Calculated properties

Task: estimate the r2SCAN+rVV10 result for a vacuum-separated ZrO2 (111) slab containing 5 cation planes and constructed from the non-centrosymmetric orthorhombic structure (space group Pca2_1) (polar c axis, +3% in-plane biaxial strain, 1 OH⁻ on the P+ face and 1 H⁺ on the P− face per 49 Å²) (remark: not checked against measurements).
Answer: mean bond length of OH bound to 2 cations (at the polarization's negative face) 2.24 Å and mean Bader charge of OH bound to 2 cations (at the polarization's negative face) -0.72 e

Q: What does r2SCAN+rVV10 give for a vacuum-separated Hf0.5Zr0.5O2 (111) slab containing 2 cation planes and constructed from the non-centrosymmetric orthorhombic structure (space group Pca2_1) ([001] polar axis, Hf and Zr on alternating atomic planes, adsorption of 4 H2O per face plus transfer of 1 H⁺ from the positive to the negative face in each 45 Å² cell) (remark: not checked against measurements)?
A: The mean bond length of OH bound to 2 cations (at the polarization's positive face) is 2.19 Å, the mean Bader charge of OH bound to 2 cations (at the polarization's positive face) is -0.70 e, the mean bond length of H2O bound to 1 cation (at the polarization's positive face) is 2.30 Å and the mean Bader charge of H2O bound to 1 cation (at the polarization's positive face) is -0.01 e.

Q: What does r2SCAN+rVV10 give for an isolated slab with 6 metal-atom layers built from bulk P21/c HfO2 in the (001) orientation (2 HF adsorbed on each surface per 26 Å² cell) (remark: not checked against measurements; sensitive to the arrangement of H)?
A: The mean bond length of OH bound to 2 cations (at the face with the lower vacuum level) is 2.12 Å and the mean Bader charge of OH bound to 2 cations (at the face with the lower vacuum level) is -0.64 e.